First-principles data

1. LaLuO2 in R-3m, (10-14) slab: r²SCAN E_surf 1.01 J/m²
2. Ba6PtTi5O18 in P3m1, (01-11) slab: r²SCAN+rVV10 (remark: may be polar) E_surf 1.42 J/m²
3. hexagonal Sb2Te in P-3m1, (01-11) surface: rev-vdW-DF2 E_surf 0.47 J/m²
4. CuZn18W17N36 in P3m1, (11-1) slab: r²SCAN E_surf 1.87 J/m²